Task: estimate the r2SCAN meta-GGA result for Ca$_{2}$Mg$_{3}$CdNiS$_{7}$ (space group R3m, No. 160).
Answer: formation energy -1.5 eV atom⁻¹

Task: estimate the r2SCAN+rVV10 result for Y$_{4}$FeAs$_{4}$O (space group R-3m, No. 166).
Answer: density ρ 5.69 g cm⁻³, formation energy with respect to competing phases 82 meV/atom, atomization energy per atom 5.55 eV atom⁻¹ and DOS at the Fermi level 0.16 per eV per atom